First-principles data

vacuum-separated Hf0.5Zr0.5O2 (112) slab containing 8 cation planes and constructed from the tetragonal structure (space group P42/nmc), clean film at a biaxial strain of +1.5%, Hf planes alternating with Zr planes, indexed to a 3.6 × 3.6 × 5.2 Å bulk cell by r2SCAN+rVV10 (remark: not checked against measurements; it may have no barrier to the lower form; only metastable) -> spacing between cation layers 1 and 2 (counted from the surface, mean of both faces) 1.628 Å, spacing between cation layers 2 and 3 (counted from the surface, mean of both faces) 1.831 Å, spacing between cation layers 3 and 4 (counted from the surface, mean of both faces) 1.718 Å, spacing between cation layers 4 and 5 (counted from the surface, mean of both faces) 1.878 Å
a free-standing (111) film of 5 cation layers cut from polar orthorhombic (Pca21) ZrO2, polar axis c, with 3 H2O taken up on each face and 1 × (H⁺ taken off on the positive face and H⁺ added on the negative face) per 46 Å² cell by r2SCAN+rVV10 (remark: not checked against measurements) -> spacing between cation layers 1 and 2 (counted from the polarization's positive face) 2.928 Å, spacing between cation layers 2 and 3 (counted from the polarization's positive face) 2.953 Å, spacing between cation layers 3 and 4 (counted from the polarization's positive face) 2.963 Å, spacing between cation layers 4 and 5 (counted from the polarization's positive face) 2.959 Å
vacuum-separated HfO2 (011) slab containing 8 cation layers and constructed from the monoclinic structure (space group P21/c), 2 H2O(ads) per side per cell, cell area 37 Å² by r2SCAN+rVV10 (remark: not checked against measurements) -> spacing between cation layers 1 and 2 (counted from the surface, mean of both faces) 1.538 Å, spacing between cation layers 2 and 3 (counted from the surface, mean of both faces) 2.121 Å, spacing between cation layers 3 and 4 (counted from the surface, mean of both faces) 1.546 Å, spacing between cation layers 4 and 5 (counted from the surface, mean of both faces) 2.137 Å
unsupported (010) thin film of brookite-phase TiO2 with 3 cation layers, orientation given in the axes of a 9.2 × 5.4 × 5.1 Å cell, both faces clean by r2SCAN+rVV10 (remark: not checked against measurements) -> spacing between cation layers 1 and 2 (counted from the surface, mean of both faces) 2.686 Å